ReFeAs (P6̄2m), pressure: 2.5 GPa / DFT-PBE / lattice parameter a: 5.896 angstrom / unit-cell edge length c: 3.904 angstrom / calculated density: 13.43 g/cm³ / mean distance to the closest neighbouring atom: 2.329 angstrom / shortest Fe–X distance (X in the first shell): 2.241 angstrom / longest Fe–neighbour distance in the first coordination sphere: 2.889 angstrom
Ni₃Cu₃Sn₂ (R3̄m), pressure: 5 GPa / DFT-PBE / lattice parameter a: 4.224 angstrom / unit-cell edge length c: 20.72 angstrom / calculated density: 9.399 g/cm³ / mean distance to the closest neighbouring atom: 2.534 angstrom / shortest Cu–X distance (X in the first shell): 2.493 angstrom / longest Cu–neighbour distance in the first coordination sphere: 2.959 angstrom
In2Ga3Al3N8 (Pm), -1% biaxial strain in the (100) plane / DFT-PBEsol / lattice parameter a: 7.763 angstrom / unit-cell parameter b: 3.197 angstrom / unit-cell edge length c: 7.646 angstrom / calculated density: 5.538 g/cm³ / mean distance to the closest neighbouring atom: 1.930 angstrom / shortest In–X distance (X in the first shell): 2.080 angstrom
In₃GaAs₄ (Pmm2) / DFT-PBEsol / lattice parameter a: 4.226 angstrom / unit-cell parameter b: 8.480 angstrom / unit-cell edge length c: 5.982 angstrom / calculated density: 5.529 g/cm³ / mean distance to the closest neighbouring atom: 2.548 angstrom